{"formula": "a free-standing (111) film of 6 cation layers cut from polar orthorhombic (Pca21) HfO2", "case": "polar axis c, 1×2 cell, with 2 × (OH⁻ added on the positive face and H⁺ added on the negative face), doped with 2 Y for Hf and 1 O vacancy per 90 Å² cell, dopants in the middle layers", "xc": "one-shot HSE06 on r2SCAN+rVV10 orbitals and geometries", "remark": "not checked against measurements", "E_sol vs. Y2O3 (bixbyite, consumed) and HfO2 (monoclinic, released) [eV per Y]": 0.582}